DFT results

EuBO3 [R3m]
functional: r²SCAN+rVV10
density: 6.25 g/cm³
energy above competing phases: 148 meV/atom
cohesive energy: 6.39 eV/atom

TiVN2 [I41/amd]
functional: r²SCAN
density: 5.67 g/cm³
energy above competing phases: 27 meV/atom
cohesive energy: 6.36 eV/atom
states at Fermi level: 0.18 per eV per atom

NaBaFe2O6 [P4/mmm]
functional: r²SCAN
density: 5.46 g/cm³
energy above competing phases: 143 meV/atom
cohesive energy: 4.69 eV/atom
states at Fermi level: 0.28 per eV per atom

LaBiSe3 [R3m]
functional: PBE
density: 5.80 g/cm³
energy above competing phases: 82 meV/atom
cohesive energy: 4.06 eV/atom

Tl2WO4 [Fdd2]
functional: PBE
density: 6.90 g/cm³
energy above competing phases: 1 meV/atom
cohesive energy: 5.22 eV/atom
lab value: Tl2WO4 (hexagonal): density = 7.854 g/cm³

AcPtBi [F-43m]
functional: r²SCAN+rVV10
density: 11.78 g/cm³
cohesive energy: 5.22 eV/atom
states at Fermi level: 0.016 per eV per atom

Ag2HgI4 [I-4]
functional: r²SCAN+D4
density: 5.92 g/cm³
energy above competing phases: -1 meV/atom
lab value: density = 6.02 g/cm³

CsMgFeTe3 [Cmcm]
functional: r²SCAN
density: 4.71 g/cm³
energy above competing phases: 58 meV/atom
cohesive energy: 3.07 eV/atom

Li3LaI6 [C2]
functional: r²SCAN+rVV10
density: 4.45 g/cm³
cohesive energy: 3.28 eV/atom

Cu3BO3 [R32]
functional: r²SCAN
density: 5.79 g/cm³
cohesive energy: 4.81 eV/atom
states at Fermi level: 0.318 per eV per atom

Nb2W2Co3 [P6/mmm]
functional: r²SCAN
density: 12.23 g/cm³
cohesive energy: 6.14 eV/atom
states at Fermi level: 0.712 per eV per atom

CaNi3SiB [P6/mmm]
functional: r²SCAN
density: 5.67 g/cm³
energy above competing phases: -8 meV/atom
cohesive energy: 4.99 eV/atom
states at Fermi level: 0.35 per eV per atom